Computed values

- tetragonal intermetallic Pd4NiAu [P4/mmm, no. 123]: r2SCAN meta-GGA (remark: without LO-TO splitting) highest-frequency Γ mode without LO–TO splitting 233 cm⁻¹
- Mg4ZnSe5 [R3m]: r2SCAN meta-GGA (remark: without LO-TO splitting) highest-frequency Γ mode without LO–TO splitting 336 cm⁻¹
- antiperovskite Sr3SnO [Pm-3m], +2.4% biaxial strain in the (001) plane: DFT-LDA (remark: without LO-TO splitting) highest-frequency Γ mode without LO–TO splitting 289 cm⁻¹
- orthorhombic intermetallic Zr5Ir [Cmmm, no. 65], on the lattice of Nb5Ir: r2SCAN meta-GGA (remark: without LO-TO splitting) highest-frequency Γ mode without LO–TO splitting 237 cm⁻¹
- FrOsF6 [R-3]: r2SCAN meta-GGA (remark: without LO-TO splitting) highest-frequency Γ mode without LO–TO splitting 673 cm⁻¹
- tetragonal intermetallic Zn2Cu [P4/nmm, no. 129], -3.6% biaxial strain in the (001) plane: HISS (remark: without LO-TO splitting) highest-frequency Γ mode without LO–TO splitting 215 cm⁻¹
- 2H-tungsten ditelluride: DFT-LDA (remark: without LO-TO splitting) highest-frequency Γ mode without LO–TO splitting 248 cm⁻¹
- monoclinic intermetallic TaPt5 [C2/m, no. 12], -1.5% biaxial strain in the (001) plane: MACE-MPA-0 (machine-learned potential) (remark: without LO-TO splitting) highest-frequency Γ mode without LO–TO splitting 165 cm⁻¹